1. CdHg2Zn2Te5 (Imm2): GGA-PBE energy of mixing from Cd3Zn2Te5 and Hg3Zn2Te5 in the Imm2 structure 1.321 meV/atom